Computed values

Pt$_3$Ti$_2$Sc$_3$ (space group #193) by DFT (r2SCAN) => net spin moment 0.28 μ_B/atom
CdAgAsS$_3$ (space group #95) by DFT (r2SCAN) => net spin moment 0.00 μ_B/atom